r2SCAN+D3(BJ)-ATM gives hafnium niobium nitride (HfNb2N3) (#187) an average DOS within approximately ±0.4 eV of the Fermi level of 0.276 states/eV per atom.
r2SCAN meta-GGA gives the (110) surface of rubidium nickel sulfide (Rb2Ni3S4) (#69) (7.5 Å film) a highest spin moment of any atom of 0.680 μ_B.
DFT (PBEsol) predicts that a sheet of sodium tin tribromide has a conduction band minimum below the vacuum level of 4.03 eV.
HSE06 hybrid DFT predicts that lithium aluminum disulfide (#122) has a cell parameter a of 5.563 Å, a c-axis length of 10.20 Å, a D_calc of 2.063 g/cm3, an avg. NN distance rNN of 2.302 Å and a mean separation ⟨d⟩ between sulfur and its 4 closest neighbors of 2.347 Å.
SevenNet-0 (machine-learned potential) gives lanthanum bismuth indium oxide (LaBiIn2O6) (#31) a frequency of the highest optical mode at Γ in the computed cell of 543.0 cm^-1 and a ΔE_mix vs. Pnma LaInO3 and Pnma BiInO3 of 10.02 meV/atom.
r2SCAN meta-GGA gives the (100) surface of BeHg3Te4 (I-42m) (9.4 Å film) a surface energy γ of 0.41 J/m^2.
DFT (PBEsol) gives Sc substituting for Hf (6-fold site) in Hf2Ir (Fd-3m) (1 in 16) a substitution energy E_sub of 0.07 eV.
PET-OMat-S (machine-learned potential) gives a neutral hydrogen interstitial (H_i) in iron thallium sulfide (Fe2TlS2) (#139) (25-atom cell, from the pure elements) a formation energy E_f of 0.81 eV.
DFT-LDA predicts that calcium indium oxide (Ca3InO) (#221) has a volume per atom of 21.5 Å^3/atom.
BEEF-vdW gives iron substituting for boron (Fe_B) in w-boron nitride (#186) (1 in 36) a net spin magnetic moment per cell of 4.999 μ_B and a highest spin moment of any atom of 3.677 μ_B.
r2SCAN meta-GGA gives Zr6PtPd intermetallic (#200) an average DOS within approximately ±0.4 eV of the Fermi level of 1.059 states/eV per atom.
DFT-LDA predicts that a neutral nitrogen antisite on the carbon site (N_C) (next to 6 Nb) in Nb6WC2N5 (#1) (28-atom cell) has an average DOS within approximately ±0.4 eV of the Fermi level of 0.257 states/eV per atom.
r2SCAN+SOC gives the (110) surface of VWMoRu intermetallic (#216) (10.8 Å film) a workfunction of 4.81 eV.
optPBE-vdW predicts that WCoPt2 (Cmcm) has a R(589 nm) of 64.21 %, a refractive index at a wavelength of 589 nm of 4.652, an imaginary part of the refractive index at 589 nm of 4.478, a refractive index at a wavelength of 193 nm of 1.323 and an imaginary part of the refractive index at 193 nm of 2.232.
DFT (PBEsol) gives a neutral rhodium antisite on the magnesium site (Rh_Mg) (site 1 of 2) in magnesium iron rhodium germanide (Mg2FeRh4Ge) (#123) (32-atom cell, from the pure elements) a formation energy E_f of 1.78 eV.
optB86b-vdW gives AgAu3In (C2/c) (remark: doubtful: it includes the strain energy of another functional's geometry) a ΔEf of -0.10 eV per atom.